DFT-r2SCAN gives Cu(HSeO3)2 (space group P21/c) a rigidity modulus of 17.7 GPa, a Young's modulus of 45.1 GPa, a Poisson's ratio of 0.28, a density of 3.83 g/cm3, a bulk modulus B of 27.6 GPa and a universal elastic anisotropy index of 2.0.

r²SCAN+rVV10 predicts that monoclinic Na2Zn2(C2O4)3·2H2O (space group No. 14) has an electron effective mass m* of 18.00 mₑ.